vapor-phase elimination of atomic Cl from GeFCl2 to give GeFCl | CCSD(T)//ωB97X-D3(BJ) (remark: not checked against measurements) | bond dissociation energy at 0 K: 1.75 eV
C in Fd-3m, As on C's site, charge 0, spin 1/2, about C3v symmetry, nucleus: As with 4 C at 1.77 to 1.79 Å, part of the defect and with the most spin | DD-PBE0 on HSE06 geometries (remark: the cell is far too small for this state) | quadrupole coupling eQVzz/h of ⁷⁵As: -24.6 MHz | net spin on the atom (in its Voronoi cell): 0.077 electrons
interstitial O near the interface of SiO2 on Si(001) under 1.5% biaxial compression, 6.0 Å into the amorphous SiO2 from interface 1, bonded to 2 Si at charge 0, bonded to 2 Si at charge -2 | TASK (remark: one site in one model; shallow levels aren't counted; probably a metastable form; the defect moves or rebonds away from this site; its depth differs with its charge) | stable charge across the gap of Si: -2 e
β-PtO2 in Pnnm | optB88-vdW//rev-vdW-DF2 (remark: not checked against measurements) | harmonic free energy of formation at 200 °C (from solid Pt and O2 gas at 1 bar): -0.342 eV/atom | harmonic free energy of formation at 300 °C (from solid Pt and O2 gas at 1 bar): -0.275 eV/atom | harmonic free energy of formation at 400 °C (from solid Pt and O2 gas at 1 bar): -0.209 eV/atom
F-doped silicon oxide (SiOF) with 7 at.% F (amorphous Si36F8O68 model), reaction Si-F + HCl → Si-Cl + HF of one molecule with one Si-F bond, at one 1.58 Å bond picked as typical, with the attacked Si bonded to F at 1.58, O at 1.60, O at 1.60 and O at 1.62 Å, and the leaving F to 1 Si, before the molecule comes | r²SCAN+rVV10 (remark: the glass is a bond-switching model) | Bader charge of the attacked Si: 3.28 e | Bader charge of the leaving F: -0.84 e
IrSi(011) surface step from Si3H8* + F* to SiH3SiH2SiH2* + HF* (terminating layer Si, crystal axes b < a < c) | harmonic transition-state theory on optB88-vdW//rev-vdW-DF2 (remark: the same calculation in rev-vdW-DF2 missed its lab check on barriers; an adsorbate has partly split) | log10 of the backward rate constant in s⁻¹ (300 °C, per site at unit coverages): -2.5
second transition state in the aqueous oxidation of the Si-Si bond of SiH-Si under the dimer of a nine-atom cage cut from Si(100) and capped with H (a cluster model of silicon) by H2O2, 3 further explicit waters, etchant at 1 mol/L, multistep oxidation; at this point: Si-O forms, Si-Si breaks, O-O breaks and 2 H transfers | B3LYP-D4/C-PCM | Si-Si distance (bond to the leaving group): 2.472 Å | magnitude of the imaginary frequency: 493 cm-1 | Si-O distance (forming bond): 2.523 Å | angle between the forming bond and the bond to the leaving group: 42 degrees
low-density amorphous InGaZnO4 (5.53 g/cm³), O atom (neighbours Ga at 1.85 Å (which has 3 O), Zn at 1.94 Å (4 O), In at 2.12 Å (6 O); 2.89 Å from the defect) at an O vacancy (charge 0; the missing O was bonded to 1 In, 1 Ga and 1 Zn; nearest metals Ga at 1.6 Å, In at 1.8 Å, Zn at 1.9 Å, Zn at 3.1 Å and Zn at 3.1 Å) | r²SCAN with a full core hole (remark: such values missed their lab check; a learned potential made the glass; includes a lasting rearrangement of the glass) | shift of the onset of the O K-edge absorption (relative to the same atom without the defect): -1.11 eV | shift of the centroid of the O K-edge absorption (relative to the same atom without the defect): -0.21 eV
Ru(C5H7O2)(H2O)4²⁺ (aq), octahedral, doublet, ligand bound by 2 carbonyl O; ligand, in any protonation state: acetylacetonate | B3LYP-D4/C-PCM with no outer waters | bond length from Ru to the ligand's carbonyl O: 1.971 Å | shortest bond length from Ru to water: 2.059 Å | longest bond length from Ru to water: 2.103 Å
H-covered 3C-SiC(001)-2×1, band of the Si-H stretch of SiH bonded to two C and Si (one mode per cell) at the reacting site after the step CH3(g) + H* → CH4(g) (at a surface Si atom), 1.5 nm² cell | r²SCAN+rVV10 (remark: not checked against measurements; the product may have lower forms) | infrared intensity (per cell, field normal to the surface): 15 km/mol
gaseous BH2(tBu), name: (tert-butyl)borane | binary-encounter-Bethe (BEB) theory on Hartree-Fock orbitals with an ωB97M-V threshold (remark: not checked against measurements) | total electron-impact ionization cross section at 100 eV: 12.9 Å² | total electron-impact ionization cross section at 200 eV: 10.1 Å² | total electron-impact ionization cross section at 500 eV: 5.89 Å² | total electron-impact ionization cross section at 1000 eV: 3.55 Å²
hydrogen-occupied oxygen vacancy (one H) in a-In-Ga-Zn-O, metal atomic ratio In:Ga:Zn = 3:1:2, charge -1, with H bonded to In at 1.70 Å, Zn at 1.81 Å, In at 2.41 Å, and 2.17 Å from the nearest O | r2SCAN meta-GGA (remark: a learned potential made the glass; this method's wavenumbers just missed their lab check) | highest harmonic wavenumber of H: 1989 cm-1 | Bader charge of H: -0.39 e
wurtzite Al0.67Sc0.33N:O with 6.25% anion-site substitution and 2.08% of cation sites vacant for charge compensation, stress-free, one quasi-random Al31Sc16N45O3 cell, lowest unconstrained path found for polarization reversal in 48 formula units | r2SCAN meta-GGA (remark: not checked against measurements) | switching barrier: 61.0 meV per formula unit
gas-phase ion-pair formation e⁻ + AlMe(OAc) → Al(OAc)⁺ + CH3⁻ + e⁻ | ωB97M-V//ωB97X-D3(BJ) (remark: not checked against measurements) | thermochemical threshold energy at 0 K: 9.64 eV
the gas-phase reaction ZrF(NMe2)3 → Zr(NMe2)3 + F | a collision-limit estimate on PBE0-D3(BJ) (remark: not checked against measurements) | log10 of an upper bound on the high-pressure rate constant in s⁻¹ (200 °C): -54.0 | log10 of an upper bound on the high-pressure rate constant in s⁻¹ (300 °C): -41.6 | log10 of an upper bound on the high-pressure rate constant in s⁻¹ (400 °C): -32.9
isolated Ca⁰–Ge⁰ atom pair, lowest electronic state found, positive if the Ge end is positive | scalar-relativistic r²SCAN | dipole moment (0.5 Å apart): -1.49 D | dipole moment (0.6 Å apart): -2.49 D | dipole moment (0.7 Å apart): -2.90 D | dipole moment (0.8 Å apart): -3.23 D | dipole moment (0.9 Å apart): -5.01 D | dipole moment (1 Å apart): -6.07 D
solid Zn4(C4H10NO)3(OMe)(Me)4 (C4H10NO has SMILES CCN([O-])CC), molecular crystal, space group R3, 1 formula unit per primitive cell | rev-vdW-DF2 (remark: this method missed its lab check on differences between like compounds) | change in zero-point energy on sublimation: -3.2 kJ/mol
F_i defect in amorphous In-Ga-Zn oxide, cation ratio In:Ga:Zn = 5:1:6, mean over sites, Fermi level at the conduction band minimum, against ½F2 | HSE06 (relaxed in HSE06) (remark: a learned potential made the glass; not checked against measurements) | formation energy (charge -1): -2.97 eV
WSi2 (tungsten disilicide) in I4/mmm, no. 139, substitutional Mg on the Si site, rich limits set by the pure elements or spontaneous vacancies, ignoring other compounds | RPBE on r²SCAN geometries (remark: not checked against measurements; may not be converged with the cell's size) | solution energy (W-rich, Mg from bulk Mg): 0.72 eV | solution energy (Si-rich, Mg from bulk Mg): 1.17 eV
gas-phase ion-pair formation e⁻ + Si(vinyl)4 → Si(vinyl)3⁺ + C2H3⁻ + e⁻ | ωB97M-V//ωB97X-D3(BJ) (remark: not checked against measurements) | thermochemical threshold energy at 0 K: 9.38 eV
bare (-111) surface of monoclinic ZrO2, C atom (bonded to 3 H and N; one of 2 alike) of intact adsorbed SiMe3(NMe2), coverage 0.75 per nm² | PBEsol ΔSCF on r²SCAN+rVV10 geometries (remark: its lab check passed, but had no case like this) | core-level C 1s binding energy (from the vacuum level of the adsorbate-free surface, calibrated to one measured line): 290.64 eV
unmodified copper (100), ordered monolayer of the phosphonic acid C12H27O3P (R-PO(OH)2 → RPO3H* + ½ H2, R = dodecyl) | optB88-vdW on rev-vdW-DF2 geometries (remark: this kind of calculation missed its lab check; at one density or more, a proton has passed between the heads, so the equation gives their average form) | packing density with the lowest energy per molecule (out of 3.94, 4.51 and 5.26): 4.51 molecules/nm²
H loss from cyclo[CCH2CH2CH(O)CHCH2CH2CH]* to the surface, giving cyclo[CCH(O)CH2CH2CCHCH2CH2]* + H*, on Rh(111) | rev-vdW-DF2 (remark: this method missed its lab check) | activation barrier from the adsorbed reactant: 0.18 eV
HfO2:Mg (Pca2₁, 3.12% cation-site substitution, 1.56% of O sites vacant for charge balance), (111) film at +1% biaxial strain, one quasi-random Hf31MgO63 cell, single domain, axis 1 the long one and 3 along the polarization as counted from fluorite | r2SCAN meta-GGA (remark: not checked against measurements) | elastic constant C44: 86 GPa | elastic constant C55: 74 GPa | elastic constant C66: 116 GPa